With GGA-PBEsol, we obtain for a neutral Bi vacancy in Au2Bi (Fd-3m) (24-atom cell) (remark: doubtful) a density of states within about 0.4 eV of the Fermi energy of 0.317 states/eV per atom.
With DFT-LDA, we obtain for Ti5CoIn2N2 (I4/mmm) (remark: not the ground state) a density of states within about 0.4 eV of the Fermi energy of 1.022 states/eV per atom and a largest atomic spin magnetic moment of 0.000 μB.
With WC, we obtain for neutral $\mathrm{Ta_{i}}$ in TaC (P3m1, No. 156) (30-atom simulation cell) a density of states within about 0.4 eV of the Fermi energy of 0.386 states/eV per atom.
Calculations on titanium-site vanadium in HfZrTi$_2$N$_4$ (P-1, No. 2) (1 out of 8) with GGA-PBEsol yield a density of states within about 0.4 eV of the Fermi energy of 0.403 states/eV per atom.